compound	method	first-electron thermal trap depth below the CBM [eV]	optical ionisation energy of the first captured electron [eV]	Eb [eV]
uncomplexed tin point defect in HfO₂ with μ(O) at −2 eV relative to its reference	HSE06 hybrid DFT	0.812	2.05	0.000